Task: estimate the r²SCANh, of the electrons alone, at long wavelengths result for langasite-type La₃Ga₅SnO₁₄.
Answer: refractive index anisotropy (Δn) 0.015 and refractive index 1.906

Q: What does r²SCAN, for the best-conducting or the mean polarisation give for Ti₃Tc in Immm, No. 71 (remark: above a zero of ε1 at 1.29 eV that is too damped to count)?
A: The lowest plasmon energy (best-conducting or mean polarization) is 10.04 eV.

Q: What does HSE06 hybrid DFT give for Cd₂SnSiP₄ in I4̄, No. 82?
A: The calculated smallest valence-to-conduction band separation at the same k-point is 1.96 eV and the calculated SOC-corrected band gap is 1.95 eV.

Q: What does QSGW with the vertex give for PdSnS in P2₁3, No. 198?
A: The Eg (QSGW with vertex corrections) is 0.34 eV and the minimum direct band gap from QSGW with vertex corrections is 0.66 eV.

Task: estimate the HSE06 hybrid DFT result for CoNbO₄ in I4₁md, No. 109.
Answer: calculated E_gap 3.3 eV

Q: What does r2SCAN meta-GGA give for the (130) surface of Mg3Zn2Ga3 in Cmcm?
A: The work function φ is 4.1 eV.

Q: What does optB86b-vdW give for distorted 1T-niobium ditelluride?
A: The formation enthalpy is -0.5 eV atom⁻¹.

Task: estimate the r²SCAN, from the optical spectrum result for La₄HfN₅ in I4, No. 79.
Answer: free-carrier plasma energy 2.74 eV

Task: estimate the r2SCAN meta-GGA result for L12 Fe3Pt in Pm-3m.
Answer: ρ 11.46 g/cc, energy relative to competing phases 52 meV atom⁻¹, cohesive energy per atom 5.07 eV atom⁻¹ and electronic density of states at the Fermi level N(EF) 0.93 per eV per atom

Q: What does r2SCAN meta-GGA give for Zr3SiN in Cmcm?
A: The ρ is 6.31 g/cc, the energy relative to competing phases is -25 meV atom⁻¹, the cohesive energy per atom is 6.61 eV atom⁻¹ and the electronic density of states at the Fermi level N(EF) is 0.43 per eV per atom.

Q: What does r²SCAN+rVV10 give for Sr₃CeS₇ in Imm2, No. 44?
A: The formation enthalpy is -1.9 eV atom⁻¹.

Q: What does r²SCAN+rVV10 give for a (101)-oriented surface of AcIr₂In₂ in I4/mmm, No. 139?
A: The E_surf is 1.4 J/m^2.

Task: estimate the r²SCAN+U result for mcbirneyite (copper(II) orthovanadate).
Answer: calculated Kane energy parameter of the lowest vertical band-to-band transition 0.05 eV, calculated optical absorption edge minus bandgap 0.04 eV, birefringence at 589 nm 0.367 and n(589 nm) 2.64

Task: estimate the r2SCAN meta-GGA result for a (100)-oriented surface of Ho₃Co₂Al₅ in P4/mbm, No. 127.
Answer: E_surf 1.5 J/m^2

Task: estimate the r²SCAN+U result for CaCu2V2O8 in P-1 (temperature: 300) (remark: without scattering by spins).
Answer: largest eigenvalue of κ_lat (r2SCAN+U, phonon BTE, T = 300 K) 2.37 W/(m K), directionally averaged isotopically pure lattice thermal conductivity κ_lat at 300 K from the Boltzmann transport equation with r²SCAN+U 1.90 W/(m K), lattice thermal conductivity along the a axis at 300 K from the Boltzmann transport equation with r2SCAN+U 1.81 W/(m K), b-axis lattice thermal conductivity κl at T = 300 K from Boltzmann transport theory at the r²SCAN+U level 1.78 W/(m K) and c-axis lattice thermal conductivity at 300 K from the Boltzmann transport equation with r2SCAN+U 2.34 W/(m K)

Q: What does r2SCAN meta-GGA give for Sc₄CoGe₈ in Pmm2, No. 25?
A: The ρ is 5.90 g/cc, the energy relative to competing phases is 39 meV atom⁻¹, the cohesive energy per atom is 4.53 eV atom⁻¹ and the electronic density of states at the Fermi level N(EF) is 0.41 per eV per atom.